First-principles data

compound & symmetry & method & volume per atom [A^3/atom] \\
\hline
Bi2In3O8 & C2/m & r²SCAN & 14.6 \\
Al$_{5}$Co$_{4}$Si & C2/m & r²SCAN & 13.0 \\